| compound | space group | theory | bulk modulus [GPa] |
|---|---|---|---|
| Y4Al3N7 | R3m, rhombohedral | r²SCAN | 194 |
| GaB4P4Sb | I-4 | PET-OMAD-S (machine-learned potential) | 131 |
| Mg3Ta2NbPt6 | Cmmm | SevenNet-l3i5 (machine-learned potential) | 122 |
| Rb2CaCd2O4 | C2/m, monoclinic | MACE-MPA-0+D3(BJ) (machine-learned potential) | 44 |
| HgZnCd2Te4 | Pmm2 | GGA-PBEsol | 43 |
| Li5Cu3 | P4/mmm, tetragonal | PET-OMAD-S (machine-learned potential) | 35 |
| SrLaRh2N2 | P-4m2, tetragonal | GGA-PBEsol | 121 |
| Sn3As2SeS5 | P1, triclinic | PET-OMat-S (machine-learned potential) | 32 |
| RhNi2AgAl4 | P4/mmm | GGA-PBEsol | 161 |
| Zr4Ta4Si3Ge | I4mm, tetragonal | GGA-PBEsol | 167 |
| Pt3Cd | P4/mmm | GGA-PBEsol | 219 |
| AuZn5 | P-62m, hexagonal | MACE-MPA-0 (machine-learned potential) | 87 |